amorphous InGaZnO4 quenched at 270 K/ps, In atom (neighbours O at 2.16, 2.20, 2.21, 2.28 and 2.47 Å; H at 1.73 Å; nearest metal Zn at 2.81 Å; 1.73 Å from the defect) at an O vacancy holding two H (charge 0; as two H on metals; the missing O was bonded to 1 In, 1 Ga and 2 Zn; nearest metals Ga at 1.9 Å, Zn at 2.1 Å, Zn at 3.1 Å, In at 3.3 Å and In at 3.4 Å); LAK ΔSCF on r²SCAN geometries (remark: not checked against measurements; a learned potential made the glass; includes a lasting rearrangement of the glass); indium 3d core-level binding energy minus its mean value in the film without defects -0.11 eV